Calculated properties

free pair of neutral gallium and tungsten atoms, lowest-energy electronic solution found, classical scattering integral over the repulsive part of the pair potential, Ga impact on W at rest, energy as E_lab / scalar-relativistic r²SCAN (remark: not checked against measurements) / cross-section for nuclear stopping at an energy of 138 eV: 247 eV Å² / cross-section for nuclear stopping at an energy of 414 eV: 474 eV Å² / cross-section for nuclear stopping at an energy of 1379 eV: 901 eV Å² / cross-section for nuclear stopping at an energy of 4138 eV: 1530 eV Å²
an isolated pair of neutral Cu and Ge atoms, lowest electronic state found, classical scattering by the repulsive part of the potential, Cu striking Ge at rest, by laboratory energy / scalar-relativistic r²SCAN (remark: not checked against measurements) / cross-section for nuclear stopping at an energy of 187 eV: 332 eV Å² / cross-section for nuclear stopping at an energy of 562 eV: 642 eV Å² / cross-section for nuclear stopping at an energy of 1875 eV: 1160 eV Å² / cross-section for nuclear stopping at an energy of 5625 eV: 1760 eV Å²
free pair of neutral ruthenium and thallium atoms, lowest-energy electronic solution found, classical scattering integral over the repulsive part of the pair potential, Ru impact on Tl at rest, energy as E_lab / scalar-relativistic r²SCAN (remark: not checked against measurements) / cross-section for nuclear stopping at an energy of 149 eV: 371 eV Å² / cross-section for nuclear stopping at an energy of 448 eV: 720 eV Å² / cross-section for nuclear stopping at an energy of 1495 eV: 1390 eV Å² / cross-section for nuclear stopping at an energy of 4484 eV: 2340 eV Å²
an isolated pair of neutral Be and La atoms, lowest electronic state found, classical scattering by the repulsive part of the potential, La striking Be at rest, by laboratory energy / scalar-relativistic r²SCAN (remark: not checked against measurements) / cross-section for nuclear stopping at an energy of 1641 eV: 512 eV Å² / cross-section for nuclear stopping at an energy of 4924 eV: 809 eV Å² / cross-section for nuclear stopping at an energy of 16413 eV: 1200 eV Å² / cross-section for nuclear stopping at an energy of 49239 eV: 1480 eV Å²
free pair of neutral cobalt and molybdenum atoms, lowest-energy electronic solution found, classical scattering integral over the repulsive part of the pair potential, Mo impact on Co at rest, energy as E_lab / scalar-relativistic r²SCAN (remark: not checked against measurements) / cross-section for nuclear stopping at an energy of 263 eV: 445 eV Å² / cross-section for nuclear stopping at an energy of 788 eV: 871 eV Å² / cross-section for nuclear stopping at an energy of 2628 eV: 1680 eV Å² / cross-section for nuclear stopping at an energy of 7884 eV: 2700 eV Å²
free pair of neutral arsenic and lanthanum atoms, lowest-energy electronic solution found, classical scattering integral over the repulsive part of the pair potential, As impact on La at rest, energy as E_lab / scalar-relativistic r²SCAN (remark: not checked against measurements) / cross-section for nuclear stopping at an energy of 154 eV: 365 eV Å² / cross-section for nuclear stopping at an energy of 462 eV: 674 eV Å² / cross-section for nuclear stopping at an energy of 1539 eV: 1230 eV Å² / cross-section for nuclear stopping at an energy of 4618 eV: 1940 eV Å²
free pair of neutral yttrium and platinum atoms, lowest-energy electronic solution found, classical scattering integral over the repulsive part of the pair potential, Pt impact on Y at rest, energy as E_lab / scalar-relativistic r²SCAN (remark: not checked against measurements) / cross-section for nuclear stopping at an energy of 319 eV: 677 eV Å² / cross-section for nuclear stopping at an energy of 958 eV: 1370 eV Å² / cross-section for nuclear stopping at an energy of 3194 eV: 2680 eV Å² / cross-section for nuclear stopping at an energy of 9583 eV: 4450 eV Å²
free pair of neutral aluminum and tin atoms, lowest-energy electronic solution found, classical scattering integral over the repulsive part of the pair potential, Sn impact on Al at rest, energy as E_lab / scalar-relativistic r²SCAN (remark: not checked against measurements; the basis may hold a barely bound electron too tightly) / cross-section for nuclear stopping at an energy of 16199 eV: 2730 eV Å²
free pair of neutral chlorine and rhodium atoms, lowest-energy electronic solution found, classical scattering integral over the repulsive part of the pair potential, Cl impact on Rh at rest, energy as E_lab / scalar-relativistic r²SCAN (remark: not checked against measurements) / cross-section for nuclear stopping at an energy of 134 eV: 189 eV Å² / cross-section for nuclear stopping at an energy of 403 eV: 361 eV Å² / cross-section for nuclear stopping at an energy of 1344 eV: 641 eV Å² / cross-section for nuclear stopping at an energy of 4033 eV: 936 eV Å²
free pair of neutral chlorine and iodine atoms, lowest-energy electronic solution found, classical scattering integral over the repulsive part of the pair potential, Cl impact on I at rest, energy as E_lab / scalar-relativistic r²SCAN (remark: not checked against measurements) / cross-section for nuclear stopping at an energy of 128 eV: 205 eV Å² / cross-section for nuclear stopping at an energy of 384 eV: 368 eV Å² / cross-section for nuclear stopping at an energy of 1279 eV: 611 eV Å² / cross-section for nuclear stopping at an energy of 3838 eV: 881 eV Å²
free pair of neutral gallium and yttrium atoms, lowest-energy electronic solution found, classical scattering integral over the repulsive part of the pair potential, Ga impact on Y at rest, energy as E_lab / scalar-relativistic r²SCAN (remark: not checked against measurements) / cross-section for nuclear stopping at an energy of 178 eV: 375 eV Å² / cross-section for nuclear stopping at an energy of 535 eV: 684 eV Å² / cross-section for nuclear stopping at an energy of 1784 eV: 1240 eV Å² / cross-section for nuclear stopping at an energy of 5353 eV: 1980 eV Å²